Calculated properties

| crystal | symmetry | system | theory | remark | result | experiment |
|---|---|---|---|---|---|---|
| AsMo4O48P7Zr8 | P1 | - | HSE | - | volume 16 Å³/atom | - |
| antiperovskite InLa3N | Pm-3m | (111) surface | r²SCAN | - | surface energy 1.1 J/m2 | - |
| C3Sc2V2 | C2/m | - | r2SCAN+rVV10 | - | shear modulus 131 GPa; Young's modulus 313 GPa | - |
| BiInSr | Pnma | - | r2SCAN+rVV10 | - | net magnetic moment 0.0 μB/atom | - |
| HfNiSb | Pnma | - | r²SCAN | - | formation energy -0.5 eV/atom | - |
| Tl4GeI6 | P4/mnc | - | HSE | - | calculated least direct gap 2.61 eV; calculated band gap with spin-orbit coupling 1.95 eV | - |
| CdCr4MnS8 | F-43m | - | r²SCAN | - | largest atomic moment 4.14 μB; magnetisation 0.31 T; lead of parallel spins over the best other order -2 meV per magnetic atom | - |
| As16Mg7PbZn16 | C2/m | - | B3LYP | - | calculated band gap 1.1 eV | - |
| AlK2NaP2 | Ibam | - | HSE | - | calculated least direct gap 2.62 eV; density 2.08 g/cm³; energy above competing phases -57 meV/atom | AlK2NaP2 (phase not stated): density 2.1 g/cm³ (orthorhombic, X-ray density) |
| MnO3Si | C2/c | - | r²SCAN | - | shear modulus 47 GPa; Young's modulus 121 GPa | - |
| Ba7O48ScTa16 | P-31m | - | r2SCANh | the magnetic order is undecided | largest atomic moment 0.72 μB; magnetisation 0.01 T | - |
| Al2GeN4Zn | Pmn2_1 | neutral point defect V(N) | r²SCAN | - | change of the net moment by a vacancy 1 μB | - |